## amorphous HfO2 with 6.7 OH per nm², reaction O-H* + SiMe2(nBu)(NMe2) → O-SiMe2(nBu)* + HNMe2 (SiMe2(nBu)(NMe2) = butyl(dimethylamino)dimethylsilane), 1.19 nm² cell
optB88-vdW//r2SCAN+rVV10 results
remark: r2SCAN+rVV10 missed its lab check on barriers; crowded by its periodic images; one patch of a glass that a learned potential made
E<sub>a</sub> from the adsorbed state: 1.02 eV

## In-As bond-breaking step in wet etching of InAs (modeled by the InCl<sub>2</sub>(H<sub>2</sub>O)-AsH<sub>2</sub> cluster) by liquid water, neat H₂O, hydrolytic route, 3 added explicit H₂O
ωB97M-V/SMD//B3LYP-D4 results
remark: this method missed its lab check; the metal has fewer neighbors than in many solids, so may react far more easily than its film; the metal may hold too few waters; ωB97M-V's barriers on metals are below measured ones
activation free energy at 25 °C (largest rise from the reactants or any earlier minimum): 92.2 kJ/mol
log10 of the pseudo-first-order Eyring rate constant per bond in s⁻¹ at 25 °C in pure water: -3.4